HISS gives a neutral V vacancy (7-fold site) in V3O7 in Pmmn (40-atom cell) (remark: doubtful) a calculated maximum gap around the Fermi energy of 1.877 eV.
DFT-HSE06 gives a (110) slab of CoPtNi3Al3 in P4mm (4.0-Å-thick slab) a calculated VBM–CBM gap of 0.00 eV.